Within r2SCAN meta-GGA, Cu at the Σ5 symmetric tilt grain boundary on the (210) plane with [001] tilt axis in fcc Al (Al-site substitution, d = 2.9 Å from the GB plane, GB area per solute 0.89 nm²) (remark: this method missed its lab check) is found to have a segregation energy from substitutional solution in bulk aluminum (negative when the solute is bound) of 0.01 eV.